Formula & Space group & Case & Method & Result \\
\hline
BN: monolayer hexagonal BN with 3 C added and 1 N removed, structure 104ba0 & - & - & our DFT code (PBEsol) & energy change from the start 0.16 eV \\
10 µm of 3C-SiC, doped to 7e15 cm⁻³ & - & - & Quantum ESPRESSO (PBE) & breakdown voltage 459 V; electron drift velocity at the breakdown field 1.51 10⁷ cm/s; impact ionisation threshold for holes 2.62 eV \\
hydrogen in tungsten with 10 ppm of titanium at 295°C & - & - & GGA-PBE & trap binding energy Eb 0.322 eV \\
TlBiO2(NO3)2(010) & I212121, orthorhombic & - & band alignment in G0W0 (on r2SCAN's bands) & G0W0 ionization potential 9.44 eV; one-shot GW electron affinity at the most stable facet 6.37 eV \\
CaBi2ZrO6 & P21/c, monoclinic & - & r²SCAN & formation energy from the elements -2.40 eV atom⁻¹ \\
HfOsSi & P-62m & - & r²SCAN & volume 15.6 Å³/atom \\
danburite (CaSi2B2O8) & - & - & r²SCAN & net magnetization 0.00 μ_B/atom \\
Ag11As(001) & C2/m, monoclinic & - & GGA-PBEsol & γ_surf 0.61 J m⁻² \\
TlZn2Ga3S8 & P-4, tetragonal & - & r2SCAN+rVV10 & formation energy from the elements -0.76 eV atom⁻¹ \\
Be-doped (10^19.15 cm⁻³) GaP alloyed with 37% GaAs and grown at 850 °C with an anion share of 0.7 & - & - & VASP (PBEsol) & log10 p (cm^-3) 19.15; EA − EV 0.0322 eV; supersaturation of the dopant -0.551 eV \\
knock-on displacement of Tl in GaAs at a strain of +2% & - & - & PBEsol with the dimer method & return barrier Eb 0.103 eV \\
KThPt2 & Pmmn, orthorhombic & - & r2SCAN+rVV10 & theoretical density 10.46 g/cm3; energy relative to competing phases 201 meV/atom; energy of cohesion 5.68 eV atom⁻¹; electronic density of states at the Fermi level N(EF) 0.38 per eV per atom \\
Ba2MnNbO6 & I4/mmm & - & r²SCAN & formation energy from the elements -2.96 eV atom⁻¹ \\
CsI2Br & Pnma, orthorhombic & H at an interstitial site & the study of a defect (r2SCAN+rVV10, against HSE06's band edges) & defect formation energy E_f (EF at midgap, most favorable chemical potentials) 1.35 eV \\
LiReIr2 & P-6m2 & - & GGA-PBE & formation energy from the elements -0.17 eV atom⁻¹ \\
KAs4O6I & P6/mmm, hexagonal & - & r2SCAN with spin-orbit coupling & r²SCAN spin-splitting energy ΔE at the VBM 0.000 meV; r2SCAN-calculated Rashba SOC parameter α of the VB edge 0.00 eV Å; spin splitting at the bottom of the conduction band with the r2SCAN meta-GGA 0.000 meV; Rashba coupling strength αR at the bottom of the conduction band in r2SCAN 0.00 eV Å; valley splitting energy at the top of the valence band with the r2SCAN meta-GGA 0.000 meV \\
GaAs containing 10^17 Be atoms/cm³, grown at 750 °C and anion richness 0 (0 = anion-poor, 1 = anion-rich) & - & - & our DFT code (r2SCAN) & log10 p (cm^-3) 17.31; base-10 logarithm of the equilibrium solubility in cm⁻³ 19.59; supersaturation of the dopant -0.864 eV \\
mazorite (Ba3(PO4)2) & - & - & r²SCAN & net magnetization 0.00 μ_B/atom \\
BaCuBi & P63/mmc, hexagonal & - & r2SCAN+rVV10 & formation energy from the elements -0.68 eV atom⁻¹ \\
SrLu11Ir12 & P4/mmm, tetragonal & - & r²SCAN & net magnetization 0.00 μ_B/atom \\
1T-Ta2CS2 & - & - & r2SCAN+rVV10 & formation energy from the elements -1.08 eV atom⁻¹ \\
Sr3PO4N & Cc & - & r²SCAN & theoretical density 4.82 g/cm3; energy relative to competing phases 21 meV/atom; energy of cohesion 5.46 eV atom⁻¹ \\
ZrVGe & I4/mmm & - & r2SCAN+rVV10 & theoretical density 7.00 g/cm3; energy relative to competing phases -82 meV/atom; energy of cohesion 5.77 eV atom⁻¹; electronic density of states at the Fermi level N(EF) 0.34 per eV per atom \\
Ba6SrO2(O2)5 & Cm, monoclinic & - & r²SCAN & volume 17.3 Å³/atom \\